DFT results

According to DFT-HSE06, monoclinic Ti3VPdSi3 (Pm) has a density of states within about 0.4 eV of the Fermi level of 0.643 states/eV per atom. According to optPBE-vdW, orthorhombic TiCoSn (Pnma) has a density of states within about 0.4 eV of the Fermi level of 0.606 states/eV per atom. At the DFT-HSE06 level, hexagonal ZrNbN2 (P63mc) shows a density of states within about 0.4 eV of the Fermi level of 0.297 states/eV per atom, a shear modulus (Hill average) of 156.3 GPa, a Young's modulus (Hill average) of 398.5 GPa, an elastic constant C11 of 469.0 GPa, an elastic constant C12 of 184.7 GPa and an elastic constant C13 of 200.2 GPa. According to HSE12s, orthorhombic Sn3SiGe4 (Amm2) has a density of states within about 0.4 eV of the Fermi level of 0.045 states/eV per atom. At the GAM level, orthorhombic Y4PtAu3 (Pmm2) shows a density of states within about 0.4 eV of the Fermi level of 0.769 states/eV per atom. According to DFT-HSE06, neutral Ca on the Mg site (Ca_Mg) (14-fold site) in hexagonal CaMg6Cu6 (P6/mmm) (39-atom supercell) has a density of states within about 0.4 eV of the Fermi level of 0.335 states/eV per atom. According to DFT-PBEsol, neutral Nb on the Zr site (Nb_Zr) (site 3 of 3) in monoclinic Zr6NbMoC8 (C2/m) (48-atom supercell) has a density of states within about 0.4 eV of the Fermi level of 0.267 states/eV per atom. At the DFT-PBEsol level, a neutral vacancy on the Pt sublattice (V_Pt) (site 2 of 3) in tetragonal Sc2Pt8As (P4/mmm) (33-atom supercell) shows a density of states within about 0.4 eV of the Fermi level of 0.382 states/eV per atom.